{"formula": "La2Br5", "sg": "P21/m", "case": "at 600 K", "xc": "r2SCAN+rVV10", "lattice thermal conductivity (a) [W/(m K)]": 0.55, "lattice thermal conductivity (b) [W/(m K)]": 1.0, "lattice thermal conductivity (c) [W/(m K)]": 0.71}